At the rev-vdW-DF2 level, HfPtSe4 (P21/m) shows an energy of formation of -0.83 eV per atom.
According to MACE-MPA-0 (machine-learned potential), ScInN2 (P3m1) has an energy of formation of -0.82 eV per atom.
According to SevenNet-l3i5 (machine-learned potential), LiBTe₂ (P3m1, #156) has an energy of formation of -0.08 eV per atom.
At the DFT-PBE level, Ca3CdCu2O6 (P2/m) shows an energy of formation of -1.73 eV per atom.
According to DFT-PBE, Au5Bi (R32) has an energy of formation of 0.04 eV per atom.
According to PET-OMat-S (machine-learned potential), Ga₅PAs₂Sb₂ (R3m, #160) has an energy of formation of -0.23 eV per atom.
At the DFT-PBEsol level, NiPtCoW (Pmmm, #47) shows an energy of formation of -0.06 eV per atom.
At the DFT-PBE level, Ni₂Nd₅Tb₃Mg₂ (F4̄3m, #216) shows an energy of formation of -0.18 eV per atom.
According to DFT-PBEsol, CoAuSi2 (Pmn21) (remark: doubtful: it includes the strain energy of another functional's geometry) has an energy of formation of -0.19 eV per atom.
According to PET-OMat-S (machine-learned potential), WCrN₂ (P3̄m1, #164) has an energy of formation of -0.41 eV per atom.
According to PBE+U, NaNiAlF6 (P321) has an energy of formation of -3.17 eV per atom.
At the DFT (LDA) level, HfTa2NbN4 (P2/m) (remark: doubtful: it includes the strain energy of another functional's geometry) shows an energy of formation of -1.57 eV per atom.
According to DFT-PBEsol, In₂ScLaO₆ (P3̄m1, #164) has an energy of formation of -2.51 eV per atom.
According to DFT-PBEsol, VTiLa₂S₆ (Fm3̄m, #225) has an energy of formation of -1.55 eV per atom.
According to LAK, Al₂Ru₆Nb₃Ti (P3̄m1, #164) (remark: doubtful: it includes the strain energy of another functional's geometry) has an energy of formation of -0.73 eV per atom.
According to r2SCAN+rVV10, GeBiIn₃Te₇ (P3m1, #156) (remark: doubtful: it includes the strain energy of another functional's geometry) has an energy of formation of -0.27 eV per atom.
According to SevenNet-l3i5 (machine-learned potential), Cd₃Mg₄O₇ (R3̄m, #166) has an energy of formation of -1.93 eV per atom.
According to PET-OMat-S (machine-learned potential), AlGaInSb₃ (P3m1, #156) has an energy of formation of -0.12 eV per atom.
At the PET-OMat-S (machine-learned potential) level, Zr₆BSn₂ (P6̄2m, #189) shows an energy of formation of -0.47 eV per atom.
According to AM05, GaCaLi (P6̄m2, #187) has an energy of formation of -0.23 eV per atom.
At the DFT-PBEsol level, Sn₄Cu (I4/mmm, #139) shows an energy of formation of 0.07 eV per atom.
According to DFT-PBE, PbCaTe₂ (P4/mmm, #123) has an energy of formation of -1.03 eV per atom.
At the DFT-PBEsol level, Au₃KS₂ (C2/m, #12) (remark: doubtful: it includes the strain energy of another functional's geometry) shows an energy of formation of -0.24 eV per atom.
At the DFT-PBE level, Mg₃CdO₄ (P3m1, #156) shows an energy of formation of -2.21 eV per atom.